Calculated properties

* a-InGaZnO4 model prepared by cooling at 3 K/ps, Ga atom (bonded to 4 O; 3.89 Å from the defect) at an O vacancy (charge 0; the missing O was bonded to 3 In; nearest metals In at 1.9 Å, In at 2.0 Å, In at 2.1 Å, Zn at 2.9 Å and Ga at 3.4 Å): HSE06 on r2SCAN geometries (remark: such values missed their lab check; a learned potential made the glass) ⁷¹Ga quadrupolar coupling constant C_Q 22.9 MHz
* amorphous-phase Ga2O3, Ga atom (bonded to 5 O; 3.88 Å from the defect) at interstitial H (charge +1; as a hydroxyl; nearest metals Ga at 2.4 Å, Ga at 2.5 Å, Ga at 2.5 Å, Ga at 2.7 Å and Ga at 2.8 Å): HSE06 on r2SCAN geometries (remark: such values missed their lab check; a learned potential made the glass) ⁷¹Ga quadrupolar coupling constant C_Q -19.8 MHz